Relaxed structures from a DFT study of C on O's site next to Ca on Ga's site in Ga2O3 (C2/m)

They can include metastable forms and reference structures, such as a clean host or a free molecule. Learned potentials proposed many of the starting structures, and made any amorphous part.

A periodic cell (CCaGa67O101, charge -2, net moment 1 μB), relaxed in r2SCAN:
170
Lattice="-3.3555 -4.5596 -11.2827 -1.3864 -12.1589 5.6413 -10.8701 6.0794 -5.6413" pbc="T T T"
Ga -13.542 1.506 -15.258
Ga -13.526 -1.516 -15.248
O -13.041 -4.549 -13.489
O -13.062 -1.528 -13.478
O -13.108 1.473 -13.492
Ga -10.175 -3.029 -12.941
Ga -10.195 0.014 -12.931
O -9.196 -4.556 -12.654
O -9.205 -1.502 -12.633
Ga -13.394 -6.069 -12.325
Ga -13.409 -3.046 -12.321
Ga -13.426 -0.017 -12.311
O -11.512 -6.063 -11.65
O -5.412 -4.572 -11.604
O -11.513 -3.045 -11.637
O -11.522 -0.041 -11.627
O -13.563 -7.588 -10.924
O -7.458 -6.091 -10.941
O -13.574 -4.559 -10.934
O -7.443 -3.034 -10.911
O -13.585 -1.546 -10.919
Ga -11.701 -10.633 -10.221
Ga -11.676 -7.598 -10.221
Ga -5.577 -6.092 -10.238
Ga -11.666 -4.567 -10.232
Ga -5.577 -3.052 -10.226
Ga -11.675 -1.55 -10.231
Ga -11.685 1.48 -10.231
O -9.761 -7.605 -9.921
O -3.66 -6.094 -9.933
O -9.746 -4.553 -9.924
O -9.757 -1.529 -9.895
O -9.746 1.522 -9.884
Ga -8.782 -9.123 -9.618
Ga -8.781 -6.083 -9.623
Ga -8.762 -3.042 -9.601
Ga -8.772 -0.006 -9.611
O -12.075 -12.142 -9.055
O -12.035 -9.118 -9.072
O -5.92 -7.613 -9.082
O -11.96 -6.079 -9.108
O -5.94 -4.587 -9.079
O -12.02 -3.059 -9.074
O -5.889 -1.52 -9.079
O -12.018 -0.063 -9.073
O -12.163 2.772 -8.944
O -8.309 -12.161 -7.852
O -8.279 -9.131 -7.858
O -8.272 -6.092 -7.865
O -8.235 -3.027 -7.849
O -8.278 -0.005 -7.844
Ga -5.434 -10.659 -7.325
Ga -11.578 -9.124 -7.289
Ga -5.454 -7.629 -7.313
Ga -11.544 -6.061 -7.291
Ga -5.459 -4.596 -7.316
Ga -11.552 -3.053 -7.291
Ga -5.409 -1.529 -7.299
Ga -11.548 -0.016 -7.307
Ga -11.561 2.983 -7.265
O -10.538 -7.622 -7.058
O -10.477 -4.525 -7.087
O -4.481 -3.087 -7.056
O -10.591 4.553 -7.069
O -4.429 -12.164 -7.029
O -10.558 -10.644 -7.021
O -4.446 -9.137 -7.035
O -4.467 -6.114 -7.025
O -10.537 -1.527 -7.027
O -10.535 1.485 -6.961
Ga -8.675 -13.669 -6.675
Ga -8.653 -10.644 -6.7
Ga -8.66 -7.605 -6.7
Ga -8.628 -4.559 -6.706
Ga -2.563 -3.069 -6.687
Ga -8.637 -1.523 -6.688
Ga -8.636 1.507 -6.673
O -12.935 -9.291 -6.06
C -12.97 -5.809 -6.095
O -6.772 -13.688 -6.019
O -6.761 -10.665 -6.016
O -6.779 -7.613 -6.009
O -6.769 -4.565 -5.996
O -6.749 -1.509 -5.993
O -6.76 1.523 -5.985
O -2.924 -1.62 -5.383
O -8.823 -12.17 -5.28
O -8.794 -9.163 -5.303
O -8.794 -6.061 -5.315
O -2.738 -4.629 -5.285
O -8.807 -3.013 -5.286
O -8.808 0.007 -5.275
O -8.839 3.05 -5.269
Ga -6.934 -12.168 -4.604
Ga -6.941 -9.125 -4.607
Ga -6.942 -6.079 -4.605
Ga -6.954 -3.04 -4.592
Ga -6.934 0.015 -4.59
Ga -6.963 3.06 -4.578
Ca -13.111 -7.576 -4.474
O -5.061 -15.229 -4.295
O -5.031 -12.168 -4.306
O -5.05 -9.105 -4.321
O -5.05 -6.083 -4.27
O -11.129 -1.496 -4.275
O -11.16 1.527 -4.256
O -10.945 -7.594 -4.213
O -11.092 -4.534 -4.18
O -5.08 -3.073 -4.231
O -5.052 0.027 -4.236
Ga -4.063 -13.707 -4.022
Ga -4.063 -10.63 -4.014
Ga -10.083 -9.139 -3.952
Ga -4.055 -7.6 -3.977
Ga -10.078 -6.042 -3.956
Ga -4.042 -4.566 -3.972
Ga -10.136 -3.012 -3.965
Ga -4.104 -1.529 -3.999
Ga -10.15 0.018 -3.979
O -7.328 -7.598 -3.452
O -7.284 -10.643 -3.442
O -7.334 -4.564 -3.437
O -7.297 -1.509 -3.438
O -7.316 1.533 -3.423
O -3.625 -13.761 -2.269
O -3.679 -10.571 -2.253
O -9.654 -9.138 -2.164
O -3.622 -7.58 -2.208
O -9.647 -6.061 -2.161
O -3.642 -4.574 -2.19
O -9.65 -3.01 -2.192
O -3.604 -1.528 -2.222
O -3.66 1.544 -2.175
Ga -6.809 -10.63 -1.661
Ga -6.878 -7.581 -1.671
Ga -6.849 -4.548 -1.668
Ga -6.834 -1.51 -1.668
O -5.824 -12.152 -1.399
O -5.881 -9.079 -1.385
O -5.878 -6.072 -1.374
O -5.855 -3.034 -1.376
O -11.925 -4.529 -1.314
Ga -3.901 -12.205 -1.102
Ga -3.938 -3.042 -1.057
Ga -3.924 -0.002 -1.065
Ga -3.949 -9.111 -1.031
Ga -10.063 -7.592 -1.049
Ga -3.956 -6.081 -1.038
Ga -10.03 -4.536 -1.041
O -2.037 -8.975 -0.406
O -2.027 -6.044 -0.375
O -8.183 -7.585 -0.336
O -8.161 -4.545 -0.339
O -2.044 -3.044 -0.343
O -4.19 -10.436 0.39
O -4.109 -7.533 0.359
O -10.234 -6.081 0.371
O -4.1 -4.556 0.358
Ga -2.18 -7.584 1.006
Ga -2.204 -4.562 1.033
Ga -2.223 -10.647 1.069
O -6.473 -9.08 1.421
O -6.435 -6.072 1.388
Ga -5.448 -10.6 1.681
Ga -5.433 -7.59 1.658
O -2.504 -9.067 2.182
O -2.54 -6.076 2.188
O -2.757 -11.901 2.414
Ga -2.077 -9.124 3.953
Ga -2.081 -12.113 4.051
